Calculated properties

GeSi2O6 (C2), -2% uniaxial strain along [001] by DFT-PBE -> atomic volume 13.5 Å³ per atom
MgSn2Cd2S5 (Imm2), +0.8% biaxial strain in the (010) plane by DFT-PBEsol -> atomic volume 21.1 Å³ per atom